Simulation summary

[PBE0-D3(BJ) on r2SCAN+rVV10 geometries] amorphous SiO2 (densified), one CO molecule, diffusion bottleneck in a single cell, Si7O7 ring, centred 1.92 Å from the closest atom of the pristine glass, closest O···O contact 2.35 Å (remark: not checked against measurements; the glass is a bond-switching model): permeation energy barrier ΔE_perm (top of the easiest pathway through the glass, with the free gas as zero) = 2.43 eV, diffusion energy barrier ΔE_diff (top of the easiest pathway through the glass, with the lowest-energy site as zero) = 2.15 eV
[r2SCAN on r2SCAN+rVV10 geometries] organosilicate glass (SiCOH) with two methyl groups to three Si (modelled as Si27C18O45H54), one Xe atom (remark: not checked against measurements; the glass is a bond-switching model; in some cells the top is approximate, as no saddle converged, or one of the path's saddles is unconfirmed, so the barrier may be too low, or a lower path may be missing): permeation energy barrier ΔE_perm (top of the easiest pathway through the glass, with the free gas as zero), median value for 5 cells = 0.76 eV, diffusion energy barrier ΔE_diff (top of the easiest pathway through the glass, with the lowest-energy site as zero), median value for 5 cells = 0.67 eV